Simulation summary

Crystal; Symmetry; Case; Functional; min. optical phonon freq. at Γ (imag. as negative) [cm^-1]
CuAu-ordered Al0.5Ga0.5N; -; biaxially strained by +1% in the (001) plane; r2SCAN+D3(BJ); 266.9
tetragonal YTiAl2O6 (yttrium titanium aluminum oxide); No. 121; -; SevenNet-l3i5 (machine-learned potential); -262.1